DFT results

Calculations on rhombohedral Pd2Sr3(10-11) surface in #148 (slab: large) with r²SCAN yield an adsorption energy of C by r2SCAN of 3.34 eV, an adsorption energy of O by r2SCAN of -2.18 eV and an adsorption energy of C less that of O by r2SCAN of 5.522 eV.
With r²SCAN, we obtain for orthorhombic LaNi2Si in #63 (slab: large) (remark: +2.03 eV on another face) an adsorption energy of C by r2SCAN of 1.66 eV.
With r²SCAN, we obtain for tetragonal CaIn5Ir(001) surface in #123 (slab: large) an adsorption energy of C by r2SCAN of 3.36 eV, an adsorption energy of CH3 by r2SCAN of 0.83 eV and an adsorption energy of C less that of CH3 by r2SCAN of 2.53 eV.
Calculations on hexagonal AsMnTi(10-11) surface in #189 with r²SCAN yield an adsorption energy of C by r2SCAN of 1.56 eV.
Calculations on the (111) surface of L12 ScPt3 in Pm-3m with r²SCAN yield an adsorption energy of C by r2SCAN of 1.478 eV, an adsorption energy of CH3 by r2SCAN of 0.33 eV and an adsorption energy of C less that of CH3 by r2SCAN of 1.15 eV.
Calculations on tetragonal Bi3Pd12Zn(114) surface in #123 with r²SCAN yield an adsorption energy of C by r2SCAN of 2.336 eV, an adsorption energy of CH3 by r2SCAN of 0.78 eV and an adsorption energy of C less that of CH3 by r2SCAN of 1.56 eV.
Calculations on tetragonal NbNi4P4Zr4 in #87 with r²SCAN yield an adsorption energy of C by r2SCAN of 1.34 eV.
With r²SCAN, we obtain for YRh3 in P63/mmc an adsorption energy of C by r2SCAN of 1.45 eV.
With r²SCAN, we obtain for the (100) surface of CoS2 in Pa-3 (slab: large) an adsorption energy of C by r2SCAN of 3.438 eV, an adsorption energy of CH3 by r2SCAN of 0.97 eV and an adsorption energy of C less that of CH3 by r2SCAN of 2.47 eV.
With r²SCAN, we obtain for the (112) surface of Mn3Fe in Immm (slab: large) an adsorption energy of C by r2SCAN of 1.89 eV, an adsorption energy of O by r2SCAN of -1.40 eV and an adsorption energy of C less that of O by r2SCAN of 3.29 eV.